DFT results

Q: What does HSE06 give for Cu3SrGe4O12 [Im-3] (remark: with a line 85% as strong at 510 cm⁻¹)?
A: The frequency of the strongest infrared line in HSE06 is 322 cm⁻¹.

Q: What does HSE06 give for Zn2CuTeO6 [Ibca] (remark: with a line 96% as strong at 412 cm⁻¹)?
A: The frequency of the strongest infrared line in HSE06 is 670 cm⁻¹.